Calculated properties

crystal	symmetry	system	theory	ionization energy [eV]
Y2GeCl2	No. 164	sheet, 1L	HSE06+D3	4.49
Ga2AlN2P (100) surface	No. 44	thickness t = 8.5 Å	PBEsol+D3(BJ)	5.42
CaMnF6 (001) surface	No. 225	thickness t = 12.1 Å	HSE06	10.53
AgBGeO4 (100) surface	No. 82	thickness t = 12.1 Å	PBEsol	5.32